compound; space group; functional; result
BaIn2Se2S2; Cccm; r2SCAN+rVV10; "band centre from the valence band top (filled shells, Se 4p) -1.50 eV; electrons per atom (filled shells, S 3p) 4.9; band centre from the valence band top (filled shells, S 3p) -1.69 eV"
K2GeTe3; P-1; r2SCAN+rVV10; "band centre from the valence band top (filled shells, Te 5s) -10.00 eV; electrons per atom (filled shells, Te 5p) 4.6; band centre from the valence band top (filled shells, Te 5p) -1.34 eV"
K2LiTl3I6; C2/m; r2SCAN+rVV10; band centre from the valence band top (filled shells, I 5p) -1.44 eV
RbKHfTe3; P21/m; r2SCAN+rVV10; "band centre from the valence band top (filled shells, Te 5s) -10.41 eV; electrons per atom (filled shells, Te 5p) 4.8; band centre from the valence band top (filled shells, Te 5p) -1.94 eV"
Sr2U(SeH)Se4; Cmc21; r2SCAN+rVV10; band centre from the valence band top (filled shells, Se 4p) -1.83 eV
BiCuTe2; Pnma; r2SCAN+rVV10; "band centre from the valence band top (filled shells, Te 5s) -11.42 eV; electrons per atom (filled shells, Te 5p) 4.5; band centre from the valence band top (filled shells, Te 5p) -3.03 eV"
CuUSn2S5; Cmc21; r2SCAN+rVV10; "band centre from the valence band top (filled shells, Sn 5s) -5.74 eV; electrons per atom (filled shells, Sn 5p) 1.6; electrons per atom (filled shells, S 3p) 4.5; band centre from the valence band top (filled shells, S 3p) -3.42 eV"
MgIn2Se2S2; R-3m; r2SCAN+rVV10; band centre from the valence band top (filled shells, S 3p) -1.67 eV
CaAg2GeBr6; C2/c; r2SCAN+rVV10; band centre from the valence band top (filled shells, Br 4p) -2.30 eV
NaBaLaBr6; P-31c; r2SCAN+rVV10; band centre from the valence band top (filled shells, Br 4p) -0.87 eV
gallium telluride (GaTe); R3m; r2SCAN+rVV10; band centre from the valence band top (filled shells, Te 5p) -3.15 eV
Mn3SnCl8; R-3m; r2SCAN+U+rVV10; band centre from the valence band top (filled shells, Cl 3p) -3.26 eV
Cs3NaNp2Te6; C2/m; r2SCAN+rVV10; "band centre from the valence band top (filled shells, Te 5s) -9.71 eV; electrons per atom (filled shells, Te 5p) 4.7; band centre from the valence band top (filled shells, Te 5p) -1.15 eV"
indium telluride chloride (InTeCl); P21/c; r2SCAN+rVV10; "band centre from the valence band top (filled shells, Te 5p) -1.77 eV; electrons per atom (filled shells, Cl 3p) 5.5; band centre from the valence band top (filled shells, Cl 3p) -2.45 eV"
In3AsSe3; Cm; r2SCAN+rVV10; "band centre from the valence band top (filled shells, As 4p) -2.76 eV; electrons per atom (filled shells, Se 4p) 4.5; band centre from the valence band top (filled shells, Se 4p) -2.67 eV"
K3Tl3MgBr8; R-3m; r2SCAN+rVV10; band centre from the valence band top (filled shells, Br 4p) -1.60 eV